Calculated properties

When an O atom (bonded to 1 In, 1 Ga and 1 Zn; 3.80 Å from the defect) at an O vacancy holding two H (charge 0; as two H on metals; the missing O was bonded to 2 In and 1 Zn; nearest metals In at 2.0 Å, In at 2.1 Å, Zn at 2.2 Å, Ga at 2.9 Å and Zn at 3.3 Å) in amorphous phase of InGaZnO4 (3 K/ps quench) is calculated with DFT (r2SCAN) (remark: such values missed their lab check; a learned potential made the glass), the quadrupole coupling C_Q of ¹⁷O is 4.52 MHz and the field-gradient asymmetry η is 0.46.